Simulation summary

TiRu (Pm-3m, #221), F at an interstitial site, in equilibrium with F2 at 1 bar, compound phases excluded; RPBE on rescaled r²SCAN geometries (remark: not checked against measurements); common logarithm of the equilibrium F-to-host atom ratio in solid solution at 100 °C: -19.6; common logarithm of the equilibrium F-to-host atom ratio in solid solution at 400 °C: -12.5; common logarithm of the equilibrium F-to-host atom ratio in solid solution at 800 °C: -9.1
TaTiN2 (I41/amd, #141), F at an interstitial site, HF/H2 atmosphere at 1 bar per gas, in the absence of compound formation; r²SCAN+rVV10 on rescaled r²SCAN geometries (remark: not checked against measurements; the real crystal is probably full of vacancies, unlike this ideal one); common logarithm of the equilibrium F-to-host atom ratio in solid solution at 100 °C: -57.4; common logarithm of the equilibrium F-to-host atom ratio in solid solution at 400 °C: -33.8; common logarithm of the equilibrium F-to-host atom ratio in solid solution at 800 °C: -22.8
vanadium disilicide (P6222, #180), F at an interstitial site, in equilibrium with F2 at 1 bar, compound phases excluded; RPBE on rescaled r²SCAN geometries (remark: not checked against measurements); common logarithm of the equilibrium F-to-host atom ratio in solid solution at 100 °C: -28.5; common logarithm of the equilibrium F-to-host atom ratio in solid solution at 400 °C: -17.8; common logarithm of the equilibrium F-to-host atom ratio in solid solution at 800 °C: -12.8
hafnium (P63/mmc, #194), F at an interstitial site, in equilibrium with F2 at 1 bar, compound phases excluded; RPBE on rescaled r²SCAN geometries (remark: not checked against measurements; beyond the dilute limit, so only a formal value); common logarithm of the equilibrium F-to-host atom ratio in solid solution at 100 °C: 36.3; common logarithm of the equilibrium F-to-host atom ratio in solid solution at 400 °C: 18.3; common logarithm of the equilibrium F-to-host atom ratio in solid solution at 800 °C: 10.0
ZrC (Fm-3m), interstitial F, F takes a site of C and pushes that atom out, under 1 bar of F2, if no compound forms; r²SCAN+rVV10 on rescaled r²SCAN geometries (remark: not checked against measurements; beyond the dilute limit, so only a formal value); common logarithm of the equilibrium F-to-host atom ratio in solid solution at 100 °C: 9.2; common logarithm of the equilibrium F-to-host atom ratio in solid solution at 400 °C: 3.7; common logarithm of the equilibrium F-to-host atom ratio in solid solution at 800 °C: 1.3